We ran r2SCAN ΔSCF on HSE06 geometries on a Hf atom (bonded to 6 O at 1.97 to 2.15 Å; 4.0 Å into the amorphous HfO2 from the interface) in a stack of amorphous HfO2 on amorphous SiO2 (model 2) (remark: atoms' shifts narrowly missed their lab check; one small model of the interface; the frozen core made Hf's shifts 21% too large in test molecules) and found that its Hf 4f CLS vs. mean BE inside a-HfO2 is -0.32 eV.
We ran HSE06 ΔSCF on r2SCAN geometries on an As-on-Hf substitution in monoclinic HfO2 (P21/c) (charge +1, atom: Hf with 7 O at 2.03 to 2.28 Å, 3.8 Å from the defect) (remark: such values missed their lab check, which had only other elements; the frozen core may make Hf's shifts 10 to 20% too large) and found that its ΔBE(Hf 4f) vs. defect-free bulk is 0.51 eV.